Computed values

Compound	Space group	Theory	Result
RbTlHfS3	P21/m	r²SCAN + SOC	spin splitting of the valence band 0.00 meV; valence-band linear Rashba/Dresselhaus spin-splitting coefficient 0.00 eV Å; conduction-electron spin splitting 0.00 meV; spin-splitting coefficient α for conduction electrons 0.00 eV Å
C<sub>13</sub>H<sub>13</sub>ClO<sub>5</sub>	C2	r²SCAN + SOC	spin splitting of the valence band 0.00 meV; conduction-electron spin splitting 0.00 meV
CdHPO<sub>3</sub>	R-3	r²SCAN + SOC	spin splitting of the valence band 0.00 meV; valence-band linear Rashba/Dresselhaus spin-splitting coefficient 0.00 eV Å; conduction-electron spin splitting 0.00 meV; spin-splitting coefficient α for conduction electrons 0.00 eV Å
PbHfCl<sub>6</sub>	P-31c	r²SCAN + SOC	spin splitting of the valence band 0.00 meV; valence-band linear Rashba/Dresselhaus spin-splitting coefficient 0.00 eV Å; conduction-electron spin splitting 0.00 meV; spin-splitting coefficient α for conduction electrons 0.00 eV Å
C<sub>14</sub>H<sub>17</sub>NO<sub>3</sub>	P-1	r²SCAN + SOC	spin splitting of the valence band 0.00 meV; valence-band linear Rashba/Dresselhaus spin-splitting coefficient 0.00 eV Å; conduction-electron spin splitting 0.00 meV; spin-splitting coefficient α for conduction electrons 0.00 eV Å
CuAlSnS<sub>4</sub>	Imma	r²SCAN + SOC	spin splitting of the valence band 0.00 meV; valence-band linear Rashba/Dresselhaus spin-splitting coefficient 0.00 eV Å; conduction-electron spin splitting 0.00 meV; spin-splitting coefficient α for conduction electrons 0.00 eV Å
Na<sub>4</sub>Cd<sub>3</sub>(CO<sub>3</sub>)<sub>4</sub>(OH)<sub>2</sub>	P2<sub>1</sub>/c	r²SCAN + SOC	spin splitting of the valence band 0.00 meV; valence-band linear Rashba/Dresselhaus spin-splitting coefficient 0.00 eV Å; conduction-electron spin splitting 0.00 meV; spin-splitting coefficient α for conduction electrons 0.00 eV Å
CsNaTlBr3	P21/m	r²SCAN + SOC	spin splitting of the valence band 0.00 meV; valence-band linear Rashba/Dresselhaus spin-splitting coefficient 0.00 eV Å; conduction-electron spin splitting 0.00 meV; spin-splitting coefficient α for conduction electrons 0.00 eV Å
CsK<sub>2</sub>In<sub>3</sub>Cl<sub>6</sub>	C2/m	r²SCAN + SOC	spin splitting of the valence band 0.00 meV; valence-band linear Rashba/Dresselhaus spin-splitting coefficient 0.00 eV Å; conduction-electron spin splitting 0.00 meV; spin-splitting coefficient α for conduction electrons 0.00 eV Å
Ba<sub>2</sub>LaInSe<sub>5</sub>	Cmc2<sub>1</sub>	r²SCAN + SOC	spin splitting of the valence band 0.00 meV; valence-band linear Rashba/Dresselhaus spin-splitting coefficient 0.08 eV Å; conduction-electron spin splitting 0.00 meV; spin-splitting coefficient α for conduction electrons 0.13 eV Å
Ca3Rh(CN)3	P63/m	r²SCAN + SOC	spin splitting of the valence band 0.00 meV; valence-band linear Rashba/Dresselhaus spin-splitting coefficient 0.00 eV Å; conduction-electron spin splitting 0.00 meV; spin-splitting coefficient α for conduction electrons 0.00 eV Å
(NH4)3(HSO4)(SO4)	C2	r²SCAN + SOC	spin splitting of the valence band 0.00 meV; conduction-electron spin splitting 0.00 meV